amorphous InGaZnO4 (cooled at 3 K/ps), nearest metal to an H on metal at an O vacancy holding one H (charge -1; with two electrons trapped on metals)
functional: HSE06 on r2SCAN geometries
remark: such values missed their lab check; a learned potential made the glass; some sites may ionize in a larger cell; some sites include a lasting rearrangement of the glass; most sites are probably less stable than at charge +1
mean abs(C_Q) of ⁶⁷Zn for 14 sites with Zn as that atom: 22.6 MHz
lowest absolute value of C_Q(⁶⁷Zn) across 14 Zn-occupied sites: 14.6 MHz
⁶⁷Zn C_Q magnitude (max of 14 Zn sites): 39.0 MHz
site-to-site variation in the absolute ⁶⁷Zn quadrupole coupling constant C_Q (1σ, 14 zinc sites): 7.9 MHz
mean absolute value of C_Q(Zn-67) over the 11 sites bonded to 3 O plus 1 H: 22.4 MHz
mean absolute value of C_Q(Zn-67) over the 3 sites bonded to 4 O plus 1 H: 23.4 MHz

amorphous InZnO_x (In/Zn = 1/1), metal atom (of those within 4 Å) whose 1s level changes most at interstitial H (charge +1)
functional: r2SCAN
remark: such values missed their lab check; a learned potential made the glass; some sites aren't minima in HSE06; some sites include a lasting rearrangement of the glass
mean abs(C_Q) of ⁶⁷Zn for 14 sites with Zn as that atom: 27.6 MHz
lowest absolute value of C_Q(⁶⁷Zn) across 14 Zn-occupied sites: 10.4 MHz
⁶⁷Zn C_Q magnitude (max of 14 Zn sites): 53.9 MHz
site-to-site variation in the absolute ⁶⁷Zn quadrupole coupling constant C_Q (1σ, 14 zinc sites): 12.7 MHz

amorphous InZnO_x (In/Zn = 1/2), metal atom (of those within 4 Å) whose 1s level changes most at an O vacancy (charge +2)
functional: LAK on r2SCAN geometries
remark: such values missed their lab check; a learned potential made the glass; some sites include a lasting rearrangement of the glass
mean abs(C_Q) of ⁶⁷Zn for 22 sites with Zn as that atom: 45.6 MHz
lowest absolute value of C_Q(⁶⁷Zn) across 22 Zn-occupied sites: 12.1 MHz
⁶⁷Zn C_Q magnitude (max of 22 Zn sites): 56.4 MHz
site-to-site variation in the absolute ⁶⁷Zn quadrupole coupling constant C_Q (1σ, 22 zinc sites): 12.6 MHz
size of the quadrupole coupling C_Q of ⁶⁷Zn, mean over the 15 sites where it's bonded to 3 O: 51.9 MHz
size of the quadrupole coupling C_Q of ⁶⁷Zn, mean over the 7 sites where it's bonded to 4 O: 32.1 MHz